First-principles data

According to DFT (PBEsol), Ag4NiIn3 in P2/m has a volume of 18 Å³/atom.
According to DFT (r2SCAN), HgN2 in C2/m has a volume of 26 Å³/atom.
At the DFT-LDA level, MnAl6Ga2 in P-62m shows a volume of 15 Å³/atom.
At the PET-OMat-S (machine-learned potential) level, SrCaIrPtSn4 in Amm2 (-0.5% biaxial strain in the (001) plane) shows a volume of 24 Å³/atom.